Simulation summary

formula & system & theory & remark & infrared intensity (per cell, field normal to the surface) [km/mol] \\
\hline
otherwise H-covered Si(110) & band of the symmetric C-H stretch of CH3 bonded to Si (one mode per cell) at the reacting site after the step SiH3CH3(g) → SiH2CH3* + H* (at two bonded surface atoms (bare Si and bare Si)), 1.3 nm² cell & GGA-PBEsol & not checked against measurements; the product may have lower forms & 1.6 \\